hexane adsorbed on bare Cu(111), coverage 0.67 per nm², intact | r2SCAN+rVV10 | deformation energy of the substrate 0.00 eV | E_def(adsorbate) 0.01 eV | interaction energy between the deformed adsorbate and the deformed surface -0.78 eV | dispersion component of the adsorption energy from the nonlocal correlation functional -0.50 eV
Sn(NMe2)4 adsorbed on bare C54-TiSi2(001), coverage 0.64 per nm², intact | r2SCAN+rVV10 (remark: partly dissociated, with a bond stretched by over 18%; the thin slab distorts; the surface is metastable, as it has a lower form; at best metastable, as a reacted form is lower in r2SCAN+rVV10) | deformation energy of the substrate 0.58 eV | E_def(adsorbate) 2.91 eV | interaction energy between the deformed adsorbate and the deformed surface -7.03 eV | dispersion component of the adsorption energy from the nonlocal correlation functional -1.04 eV
SiMe3(NHSiMe3) adsorbed on a free monolayer of h-BN, coverage 0.74 per nm², intact | r2SCAN+rVV10 | deformation energy of the substrate 0.00 eV | E_def(adsorbate) 0.04 eV | interaction energy between the deformed adsorbate and the deformed surface -0.53 eV | dispersion component of the adsorption energy from the nonlocal correlation functional -0.38 eV
W(NtBu)2(NMe2)2 adsorbed on amorphous HfO2 with 6.7 OH per nm², coverage 0.42 per nm², intact | r2SCAN+rVV10 (remark: one small patch, and a learned potential made the glass; at best metastable, as a reacted form is lower in r2SCAN+rVV10) | deformation energy of the substrate 0.65 eV | E_def(adsorbate) 1.29 eV | interaction energy between the deformed adsorbate and the deformed surface -3.56 eV | dispersion component of the adsorption energy from the nonlocal correlation functional -1.13 eV
SiMe2(NMe2)2 adsorbed on fluorinated monoclinic ZrO2(-111), with 18.0 F per nm², coverage 0.75 per nm², intact | r2SCAN+rVV10 (remark: the surface is metastable, as it has a lower form; a bond of the surface opens) | deformation energy of the substrate 2.13 eV | E_def(adsorbate) 0.72 eV | interaction energy between the deformed adsorbate and the deformed surface -4.66 eV | dispersion component of the adsorption energy from the nonlocal correlation functional -0.39 eV
ZrCl4 adsorbed on hydroxylated α-Al2O3(0001), with 15.3 bridging OH per nm², coverage 0.73 per nm², intact | r2SCAN+rVV10 | deformation energy of the substrate 1.72 eV | E_def(adsorbate) 3.13 eV | interaction energy between the deformed adsorbate and the deformed surface -7.54 eV | dispersion component of the adsorption energy from the nonlocal correlation functional -0.59 eV | ZPE change on adsorption 0.03 eV | largest harmonic wavenumber of the adsorbed species 325 1/cm
SiCl4 adsorbate on the (110) face of fluorinated rutile TiO2, 5.2 terminal F/nm² and 5.2 bridging F/nm², coverage 0.87 per nm², intact | r2SCAN+rVV10 (remark: the surface is metastable, as it has a lower form) | deformation energy of the substrate 0.01 eV | E_def(adsorbate) 0.00 eV | interaction energy between the deformed adsorbate and the deformed surface -0.39 eV | dispersion component of the adsorption energy from the nonlocal correlation functional -0.30 eV | ZPE change on adsorption 0.01 eV | largest harmonic wavenumber of the adsorbed species 619 1/cm
MgCp2 adsorbed on bare bixbyite In2O3(111), coverage 0.56 per nm², intact | r2SCAN+rVV10 (remark: partly dissociated, with a bond stretched by over 18%) | deformation energy of the substrate 0.53 eV | E_def(adsorbate) 1.79 eV | interaction energy between the deformed adsorbate and the deformed surface -4.30 eV | dispersion component of the adsorption energy from the nonlocal correlation functional -0.59 eV